First-principles data

Crystal; Space group; System; Method; Remark; Result
amorphous In-Ga-Zn oxide (In:Ga:Zn = 2:3:1); -; "Ga atom (bonded to 4 O; 3.58 Å from the defect) at an O vacancy (charge 0; the missing O was bonded to 2 In and 2 Ga; nearest metals Ga at 1.7 Å, In at 1.9 Å, Ga at 2.6 Å, In at 2.7 Å and Ga at 3.6 Å)"; r2SCAN; "such values missed their lab check; a learned potential made the glass"; "C_Q(⁷¹Ga) 8.7 MHz; quadrupolar asymmetry parameter ηQ 0.48"
CuAu-I ordered In0.5Ga0.5As; -; Re incorporated on the Ga sublattice (Re_{Ga}), net spin 1 μB at charge +1 and 0 μB at charge 0; DD-r2SCAN + one-dimensional multiphonon theory with HSE06 coupling; "other routes probably dominate; such values missed their lab check badly, and real capture can be far faster"; "direct multiphonon-emission cross section for conduction-band electron capture at 300 K, q = +1 1.2e-20 cm²; hole capture cross-section σp at 300 K via direct multiphonon emission, defect charge q = 0 before capture 1.4e-23 cm²"
amorphous In-Ga oxide (In:Ga = 1:2); -; "O atom (bonded to 1 In and 3 Ga; 3.75 Å from the defect) at an O vacancy holding two H (charge +2; as one H on metal and a hydroxyl; the missing O was bonded to 1 In and 2 Ga; nearest metals Ga at 1.9 Å, In at 2.2 Å, Ga at 2.5 Å, Ga at 2.8 Å and Ga at 3.6 Å)"; r2SCAN; "such values missed their lab check; a learned potential made the glass"; "C_Q (e²qQ/h) of ¹⁷O 1.47 MHz; quadrupolar asymmetry parameter ηQ 0.52"
HfSi2; Cmcm; free-standing 3.89 nm thick (010) film, 26 atomic layers, both faces Si-terminated and cut 2.10 Å above the next Hf layer, 300 K, current along [100]; r2SCAN; not checked against measurements; "ballistic conductance normalised to width 16.9 G₀/nm; ballistic conductance per unit area 0.337 ×10¹⁵ S/m²; (G_bal/A)/(G_bal/A)_bulk 0.923; electrical conductivity normalized to the bulk value for the same constant relaxation time 0.797"
w-AlN; -; Hf–Sc defect pair (Hf_{Al}–Sc_{Al}), in its lowest form at each charge; HSE06; not checked against measurements; "change in defect formation energy at -1.5% volumetric strain under hydrostatic deformation, charge state -1, Fermi level at the VBM 339 meV; change in defect formation energy at +1.5% volumetric strain under hydrostatic deformation, charge state -1, Fermi level at the VBM -333 meV; ΔE_form (-2% biaxial strain, (001) plane, q = -1, EF at VBM) 1130 meV; ΔE_form (+2% biaxial strain, (001) plane, q = -1, EF at VBM) -1155 meV; ΔE_form (-1% strain, uniaxial stress ∥ [100], q = -1, EF at VBM, most stable orientation) 204 meV; ΔE_form (+1% strain, uniaxial stress ∥ [100], q = -1, EF at VBM, most stable orientation) -214 meV"
amorphous oxide of In and Zn in the atomic ratio 2:1; -; "In atom (bonded to 5 O; 3.40 Å from the defect) at an O vacancy holding one H (charge +1; as H on metal; the missing O was bonded to 3 In and 1 Zn; nearest metals In at 2.1 Å, In at 2.2 Å, In at 2.5 Å, Zn at 2.7 Å and In at 3.6 Å)"; LAK on r2SCAN geometries; "such values missed their lab check, which had only other elements; a learned potential made the glass; includes a lasting rearrangement of the glass"; ¹¹⁵In quadrupolar coupling constant C_Q 197 MHz
gas-phase dissociative ionization e⁻ + SbMe2(NiPr2) → SbMe(NiPr2) + CH3⁺ + 2 e⁻; -; -; PBE0-D3(BJ)//ωB97X-D3(BJ); not checked against measurements; thermochemical reaction threshold ΔE(0 K) 12.39 eV
wurtzite GaN; -; B–vacancy defect pair (B_{Ga}–V_{N}), net spin 1 μB at charge +2 and 0 μB at charge +1, in a metastable form at charge +1; HSE06 + one-dimensional multiphonon theory; "one charge is never the lowest (negative U); such values missed their lab check badly, and real capture can be far faster"; "hole capture cross-section σp at 300 K via direct multiphonon emission, defect charge q = +1 before capture 7.1e-18 cm²; hole capture cross-section σp at 150 K via direct multiphonon emission, defect charge q = +1 before capture 1.5e-18 cm²; hole capture cross-section σp at 450 K via direct multiphonon emission, defect charge q = +1 before capture 1.3e-17 cm²; direct multiphonon rate coefficient for hole capture at T = 300 K into the defect with initial charge q = +1 7.1e-11 cm³/s; thermal activation energy of σp near 300 K, hole capture by the defect in charge state +1 0.05 eV"
a-C:H with a hydrogen content of 36 at.% (simulation cell C96H54); -; reaction C=C + HCl → C(Cl)-CH of one molecule with one C=C bond, at one 1.34 Å bond picked for a low transition state, with the attacked C bonded to 3 C, and the double bond's other C to 1 H and 2 C at angles of 110° and 126° to the bond; rev-vdW-DF2 on r2SCAN+rVV10 geometries; "not checked against measurements; the glass is a bond-switching model"; energy of the unreacted molecule adjacent to the bond vs. the isolated molecule and guest-free glass -0.24 eV
O vacancy decorated with 2 H atoms near the amorphous HfO2/amorphous SiO2 interface; -; 5.5 Å into the amorphous SiO2 from interface 1; HISS; "one site in one model; one charge is only metastable; the passivant doesn't stay bonded at the defect; its depth differs with its charge; the same calculation in HSE06 missed its lab check"; defect level (+3/+2) above EV of a-HfO2 -0.41 eV
amorphous Ga-Zn oxide (Ga:Zn = 1:2); -; Zn atom (bonded to 4 O at 1.93 to 2.01 Å), defect-free, quenched sample 6; HSE06 on r2SCAN geometries; "such values missed their lab check; a learned potential made the glass"; ⁶⁷Zn quadrupolar coupling constant C_Q 7.5 MHz
hydroxylated hexagonal La2O3(0001) surface with 10.0 OH/nm²; -; "band of the bend of OH bonded to Hf and two La (the 2nd highest in wavenumber of 4 such; one mode per cell) at the reacting site before the step O-HfCl3* + H2O → O-HfCl2(OH)* + HCl (earlier: HfCl4 binds at O-H and loses Cl as HCl), 1.2 nm² cell"; rev-vdW-DF2; "not checked against measurements; one of several forms of this termination"; infrared intensity per cell for polarization perpendicular to the surface 10 km/mol